| compound | symmetry | case | functional | remark | surface energy [J/m2] |
|---|---|---|---|---|---|
| ordered NaIn0.4Ga0.6O2(100) slab | I-4 | - | r2SCAN+rVV10 | - | 1.2 |
| Ti4ZnN2(001) slab | Cmcm | - | r2SCAN | - | 2.3 |
| chalcostibite copper antimony disulfide(015) slab | Pnma | - | r2SCAN+D4 | - | 0.4 |
| K3Sc4Te8(0001) slab | P6_3/mmc | alternative termination | r2SCAN+rVV10 | - | 0.7 |
| HfRuIrIn | F-43m | (331) surface | PBEsol | - | 2.4 |
| Cu2SiSe3(100) slab | Cmc2_1 | - | r2SCAN+rVV10 | - | 0.4 |
| tetragonal germanium disulfide(101) slab | I-42d | - | r2SCAN+rVV10 | - | 0.7 |
| LuHf2Pt3SnGeBi(100) slab | C222_1 | - | r2SCAN | - | 1.5 |
| YbIr2Ge2(113) slab | P4/nmm | - | r2SCAN | - | 1.5 |
| Hf3TaWSi3N(10-11) slab | P-31m | - | PBEsol | - | 2.5 |
| Ti2Al5Ge(101) slab | Cmmm | - | r2SCAN | - | 1.5 |
| Sc2SbS(110) slab | Pnma | - | r2SCAN | - | 1.0 |
| Mg2HgS3(010) slab | Cmc2_1 | - | r2SCAN+rVV10 | - | 0.6 |
| CoTa3S6(0001) slab | P6_322 | - | r2SCAN | - | 0.6 |
| AgBi3(112) slab | Imm2 | - | r2SCAN+rVV10 | perhaps lowered by a distortion | 0.5 |
| TaNbO5(010) slab | Pmc2_1 | - | r2SCAN+rVV10 | - | 1.2 |
| CuPt-type GaSb0.5As0.5(11-23) slab | - | - | r2SCAN+rVV10 | - | 0.7 |
| ordered MgTe0.5Se0.5(01-15) slab | R3m | - | r2SCAN | may be polar | 0.6 |
| chalcopyrite BeCN2(110) slab | - | - | r2SCAN | - | 1.8 |
| Pt2Ti13N12 | I4/mmm | (001) surface | r2SCAN | - | 0.7 |
| BaMn3(P2O7)2 | P21/c | (10-1) surface | r2SCAN+U | - | 0.8 |
| Mg2SnI6(0001) slab | R3m | - | r2SCAN+rVV10 | may be polar | 0.2 |
| NiSnGe2As4(001) slab | I-42m | non-spin-polarized | r2SCAN+rVV10 | - | 0.8 |
| Zr7Sn15TaMoO48(011) slab | P1 | - | r2SCAN | may be polar | 1.2 |